Calculated properties

Crystal & Space group & Theory & Remark & Result \\
\hline
trigonal Zn₅HgS₃Te₃ & P3m1, trigonal & DFT (PBEsol) & - & E_f -0.43 eV atom⁻¹ \\
PbTiS3 & Pm-3m & r2SCAN meta-GGA & - & average DOS within approximately ±0.2 eV of the Fermi level 0.211 states/eV per atom \\
monoclinic TiGeSiN₄ & Pm, monoclinic & PET-OMAD-S+D3(BJ) (machine-learned potential) & - & average volume per atom 11.8 Å^3/atom \\
hexagonal HfN & P6₃/mmc, hexagonal & r2SCAN meta-GGA & doubtful & mean Fermi velocity ⟨vF⟩ 5.180 10⁵ m/s \\